First-principles data

When Na₃PbF₆ (space group P2₁/c) is calculated with DFT-r2SCAN, the Pb s character of the valence band edge is 40 %.
When Ruddlesden–Popper Cs₃Pb₂Br₇ is calculated with r2SCAN+rVV10, the Pb s character of the valence band edge is 27 %.
We ran r2SCAN+rVV10 on Li₂PbI₄ (space group I4/mmm) and found that its Pb s character of the valence band edge is 21 %.
We ran r2SCAN+rVV10 on alpha-PbF2 (space group Pnma) and found that its Pb s character of the valence band edge is 37 %.